formula & case & functional & remark & result \\
\hline
α-cristobalite SiO$_2$(101) surface with 4.9 single silanol groups per nm² & surface O atom (bonded to H and Si, and to Sn of the adsorbate; 0.3 Å below the adsorbate-free surface's top heavy atom; one of 2 alike) beside intact adsorbed SnF4, adsorption density 0.61 nm⁻² & HSE06 ΔSCF on r2SCAN+rVV10 geometries & its lab check passed, but had no case like this & core-level O 1s binding energy (from the vacuum level of the adsorbate-free surface, calibrated to one measured line) 539.73 eV; core-level O 1s binding-energy shift (relative to the substrate's own line) 1.78 eV \\
clean m-HfO$_2$($\bar{1}$11) & surface O atom (bonded to 2 Hf, and to W of the adsorbate; level with the adsorbate-free surface's top heavy atom) beside intact adsorbed WF6, adsorption density 0.76 nm⁻² & r2SCAN ΔSCF on r2SCAN+rVV10 geometries & its lab check passed, but had no case like this; at best metastable, as a reacted form is lower & core-level O 1s binding energy (from the vacuum level of the adsorbate-free surface, calibrated to one measured line) 536.73 eV; core-level O 1s binding-energy shift (relative to the substrate's own line) 1.24 eV; initial-state part of the O 1s shift (relative to the substrate's own line) 0.95 eV; final-state (screening) part of the O 1s shift (relative to the substrate's own line) 0.29 eV \\
hydroxyl-terminated α-Al$_2$O$_3$(0001) at a bridging OH coverage of 15.3 nm⁻² & surface O atom (bonded to H and Al, and to Al of the adsorbate; donating 2 H bonds to O; 0.3 Å above the adsorbate-free surface's top heavy atom) beside intact adsorbed AlCl3, adsorption density 0.73 nm⁻² & PBEsol ΔSCF on r2SCAN+rVV10 geometries & its lab check passed, but had no case like this & core-level O 1s binding energy (from the vacuum level of the adsorbate-free surface, calibrated to one measured line) 536.71 eV; core-level O 1s binding-energy shift (relative to the substrate's own line) 2.37 eV \\
amorphous InGaZnO$_4$ with 6.9 OH groups/nm² & surface O atom (bonded to 2 H and In; donating an H bond to O; 0.2 Å above the adsorbate-free surface's top heavy atom) beside intact adsorbed SiHCl3, adsorption density 0.86 nm⁻² & r2SCAN ΔSCF on r2SCAN+rVV10 geometries & its lab check passed, but had no case like this; one small patch, and a learned potential made the glass; the surface is metastable, as it has a lower form; at best metastable, as a reacted form is lower; a bond of the surface opens & core-level O 1s binding energy (from the vacuum level of the adsorbate-free surface, calibrated to one measured line) 538.60 eV; core-level O 1s binding-energy shift (relative to the substrate's own line) 4.06 eV; initial-state part of the O 1s shift (relative to the substrate's own line) 2.10 eV; final-state (screening) part of the O 1s shift (relative to the substrate's own line) 1.96 eV \\